Computed values

bimolecular gas-phase exchange Hf(CH3)3Cl + Al(CH3)3 → Hf(CH3)4 + Al(CH3)2Cl by ωB97X-D3(BJ) => Hf-C distance (new bond in the first product) 2.22 Å, Hf-C Mayer bond order (new bond in the first product) 1.01, Hirshfeld charge on the Hf in the first product 0.80 e, Al-Cl distance (new bond in the second product) 2.11 Å, Al-Cl Mayer bond order (new bond in the second product) 1.14, Hirshfeld charge on the Al in the second product 0.58 e
transition state of the gas-phase reaction Hf(CH3)2Cp2 + cyclo[OSiH2OSiH2OSiH2OSiH2] → Hf(OSiH2OSiH2OSiH2OSiH2(cyclo[CHCHCHCHCH]))(CH3)2Cp, singlet path; second reactant: a molecular model of a siloxane ring of four Si; surface modeled: silica by ωB97X-D3(BJ) (remark: another of the model's groups binds in the highest saddle, which may lie too low) => Hf-C distance (breaking bond) 2.61 Å, Hf-C Mayer bond order (breaking bond) 0.60, Si-O distance (breaking bond) 1.75 Å, Si-O Mayer bond order (breaking bond) 0.77, Hf-O distance (forming bond) 2.19 Å, Hf-O Mayer bond order (forming bond) 0.36